DFT results

At the PBEsol level, 4H-SiC (space group No. 186) (polytype 4H, cubic (k) C lattice site) shows an onsite force constant Φ_ii of the carbon atom along any direction of 24.3 eV/Å².

At the PBEsol level, a C substitutional on Al in zinc-blende AlP (in the q = +1 charge state) shows an onsite force constant Φ_ii of the carbon atom along any direction of 12.8 eV/Å².

At the HSE06 level, a C substitutional on P in InP (in the q = -1 charge state) shows an onsite force constant Φ_ii of the carbon atom along any direction of 13.2 eV/Å².

At the PBEsol level, C at a substitutional site in Ge (neutral charge state) (remark: the host's gap nearly or wholly closes in this functional; sensitive to a small gap between the defect's levels) shows an onsite force constant Φ_ii of the carbon atom along any direction of 11.0 eV/Å².

At the HSE06 level, a C substitutional on Si in β-Si3N4 (space group No. 176) (neutral charge state) (remark: its small supercell probably lowers the symmetry) shows a C self-force constant along the softest principal axis of 27.0 eV/Å², a C self-force constant in the principal direction of intermediate stiffness of 29.2 eV/Å² and a largest eigenvalue of the on-site force-constant matrix of C of 30.5 eV/Å².

At the r2SCAN level, C on B's site in BN (space group F-43m) (charge -1, C relaxed off the site) shows a C self-force constant along the softest principal axis of 29.8 eV/Å², a C self-force constant in the principal direction of intermediate stiffness of 44.8 eV/Å² and a largest eigenvalue of the on-site force-constant matrix of C of 45.6 eV/Å².

At the PBEsol level, interstitial C in MgO (space group Fm-3m) (neutral, 2 unpaired electrons) shows a C self-force constant along the softest principal axis of 10.5 eV/Å², a C self-force constant in the principal direction of intermediate stiffness of 10.5 eV/Å² and a largest eigenvalue of the on-site force-constant matrix of C of 58.7 eV/Å².

At the HSE06 level, a C substitutional on Ga in GaP (in the q = +1 charge state) shows an onsite force constant Φ_ii of the carbon atom along any direction of 13.8 eV/Å².

According to PBEsol, a C substitutional on O in corundum (Al2O3) (in the q = -2 charge state) has a C self-force constant along the softest principal axis of 15.3 eV/Å², a C self-force constant in the principal direction of intermediate stiffness of 34.1 eV/Å² and a largest eigenvalue of the on-site force-constant matrix of C of 43.0 eV/Å².